Computed values

Compound; Case; Theory; Remark; Result
B–O bond cleavage in BF₂-OSi(OH)₃ (a borosilicate glass cluster model) by H₂F₃⁻ in aqueous solution; 3 further explicit waters, etchant at 1 mol/L, associative path; LC-ωPBE-D3(BJ)/SMD//B3LYP-D4; this method missed its lab check; "Gibbs energy of activation at 25 °C taken as the largest increase from the reactants or any preceding minimum on or off the reaction path 92.7 kJ mol⁻¹; lg(k/s⁻¹) per bond from Eyring theory at 25 °C and c(etchant) = 1 mol/L -3.4"
gaseous Cr(C8H10O2)(CO)3 (C8H10O2 has SMILES COc1cccc(OC)c1); from the crystal with space group Pnma, 8 formula units per primitive cell; rev-vdW-DF2; -; "net dipole moment 6.23 D; lowest harmonic frequency 29 1/cm; mean bond length ⟨d(Cr–C)⟩ 2.096 Å"
a Si vacancy near the interface of Si2N2O on Si(001); 2.3 Å into the Si from interface 1, at a site bonded to 4 Si; TASK; "one site in one model; one charge is only metastable; a nearby site is lower; a lower state of another sort isn't counted; includes a wider rearrangement of the stack; not converged with the cell's size; the same calculation in HSE06 missed its lab check"; "trap energy ET − EV for the +2/+1 transition, referenced to the Si valence band -0.24 eV; trap energy ET − EV for the 0/-2 transition, referenced to the Si valence band 1.22 eV"
aqueous conversion of [TeO(HO2)(OH)2]⁻ (seesaw, singlet, ligand bound by 1 O, protonated at O) to [TeO2(HO2)]⁻ (trigonal pyramidal, singlet, ligand bound by 1 O, protonated at O); "balanced by liquid water; ligand, in any protonation state: peroxide"; ωB97M-V/SMD//B3LYP-D4 with no outer waters; not checked against measurements; standard Gibbs free energy change at 25 °C 8.6 kJ mol⁻¹
NO on the Al-terminated (100) surface of NiAl; -; rev-vdW-DF2; -; "zero-point energy change on adsorption (ΔZPE) 0.04 eV; q_Bader(ads) -2.46 e; adsorption-induced work function change at a coverage of one adsorbate per 1.0 nm² 0.21 eV; maximum harmonic vibrational wavenumber of the adsorbate 563 1/cm"
GaN(0001) at θ(F) = 0.75 ML with respect to top-layer Ga; ligand transfer F* + Si(CH3)4 → CH3* + SiF(CH3)3, which hands CH3 to a top Ga atom (originally bonded to 3 N and 3 F), 1.40 nm² cell; r2SCAN+rVV10; "not checked against measurements; the polar slab has an unscreened field"; "adsorption energy of the reactant in the initial state, negative when bound -1.13 eV; energy of reaction from the isolated reactants to the adsorbed products, without desorption -1.68 eV"
surface reaction CH₃OH_ads → CH₂OH_ads + H_ads on Ir(111) with 7.8 × 10¹⁴ cm⁻² of preadsorbed Cl; 1.03 nm² cell; harmonic transition-state theory on optB88-vdW//rev-vdW-DF2; "the same calculation in rev-vdW-DF2 missed its lab check on clean surfaces' barriers; the barrier may be too high, as the path starts above the reactants' lowest state; the layer rearranges into a higher form than its reference, and a lower one may exist; the search may have missed a lower arrangement of the layer"; base-10 logarithm of the reaction probability per incident gas molecule at 300 °C, if not blocked by the layer -7.6
GaP; S–S defect pair (S_P–S_P), charge +1, spin 1/2, about C2v symmetry, nucleus: P with 4 Ga at 2.32 to 2.36 Å, 6.0 Å from the atom with the most spin, mean of 2 alike; PBEsol on HSE06 geometries; this charge is never the stable one; atomic spin population (Voronoi partitioning) 0.017 electrons
a-InGaZnO (In:Ga:Zn = 1:4:1); "In atom (bonded to 5 O; to 4 O without the defect; 1.85 Å from the defect) at an O vacancy (charge +2; the missing O was bonded to 1 In and 2 Ga; nearest metals In at 1.8 Å, Ga at 2.2 Å, Ga at 2.5 Å, In at 3.2 Å and Ga at 3.5 Å)"; r2SCAN; "not checked against measurements; a learned potential made the glass; includes a lasting rearrangement of the glass; without the cell's charged background, about 0.2 eV higher per unit of positive charge; with the core hole its sign may differ"; "initial-state contribution to the In 1s binding energy shift from the average over In atoms in the defect-free film 0.62 eV; initial-state In 1s core-level binding energy shift relative to the same atom in the defect-free structure 0.42 eV"
monoclinic ZrO₂; substitutional Tc on the Zr site, charge +2, spin 1/2, about C1 symmetry, nucleus: Tc with 7 O at 1.81 to 2.34 Å, part of the defect and with the most spin; PBEsol on HSE06 geometries; not checked against measurements; quadrupole coupling constant CQ of ⁹⁹Tc 59.3 MHz
amorphous In-Ga-O with In:Ga = 2:1; "In atom (bonded to 6 O; 3.02 Å from the defect) at an O vacancy (charge +2; the missing O was bonded to 2 In and 1 Ga; nearest metals Ga at 2.0 Å, In at 2.2 Å, In at 2.6 Å, In at 3.0 Å and Ga at 3.4 Å)"; HSE06 on r2SCAN geometries; "such values missed their lab check, which had only other elements; a learned potential made the glass"; ¹¹⁵In quadrupole coupling C_Q (eQV_zz/h) -122 MHz
beta-Si₃N₄; O–Si defect pair (O_N–Si_N), charge -1, spin 1/2, on the N site with 3 Si at a mean 1.74 Å and the N site with 3 Si at a mean 1.74 Å, about C1 symmetry, nucleus: N with 3 Si at 1.65 to 1.75 Å, 1.75 Å from the atom with the most spin; r2SCAN on HSE06 geometries; in a test radical the isotropic part was over 25% off the all-electron value; "¹⁴N isotropic hyperfine coupling constant 10.4 MHz; ¹⁴N anisotropic hyperfine constant b (A∥ = a + 2b) 1.87 MHz"
water-induced Nb–O bond scission in aqueous NbO(OH)₂-ONbO(OH)₂ (a molecular model of Nb₂O₅); 3 further explicit waters, in pure water, hydrolysis; PBE0-D3(BJ)/SMD//B3LYP-D4; "this method missed its lab check; the change with temperature is unreliable; the metal has fewer neighbors than in many solids, so may react far more easily than its film; the metal may hold too few waters; ωB97M-V's barriers on metals are below measured ones; forms with a further bridge, which can be much lower, were left out"; "log10 k (Eyring, per bond, k in s⁻¹, 80 °C, pure water) 7.7; log10 k (Eyring, per bond, k in s⁻¹, 160 °C, pure water) 7.4"
gaseous COCl2; name: carbonyl chloride; binary-encounter-Bethe (BEB) theory on G0W0 levels//ωB97X-D3(BJ); not checked against measurements; "total electron impact ionisation cross-section at 12 eV 0.00208 Å²; total electron impact ionisation cross-section at 15 eV 0.801 Å²; total electron impact ionisation cross-section at 20 eV 2.72 Å²; total electron impact ionisation cross-section at 30 eV 5.79 Å²; total electron impact ionisation cross-section at 50 eV 8.55 Å²; total electron impact ionisation cross-section at 70 eV 9.25 Å²"
an extra Co atom in amorphous TiSi2O6; mean over cells' lowest sites; r2SCAN+rVV10 on r2SCAN geometries; "not checked against measurements; a learned potential made the glass"; (3+/2+) CTL above the VBM 0.09 eV
gaseous SiClI3; name: chlorotriiodosilane; G0W0@ωB97X-D3(BJ)//ωB97X-D3(BJ); -; "negative of the energy of occupied level 1 relative to vacuum, counted from the highest, degenerate levels grouped 9.7 eV; negative of the energy of occupied level 2 relative to vacuum, counted from the highest, degenerate levels grouped 10.0 eV; negative of the energy of occupied level 3 relative to vacuum, counted from the highest, degenerate levels grouped 10.7 eV; negative of the energy of occupied level 4 relative to vacuum, counted from the highest, degenerate levels grouped 11.9 eV; negative of the energy of occupied level 5 relative to vacuum, counted from the highest, degenerate levels grouped 13.5 eV; negative of the energy of occupied level 6 relative to vacuum, counted from the highest, degenerate levels grouped 14.0 eV"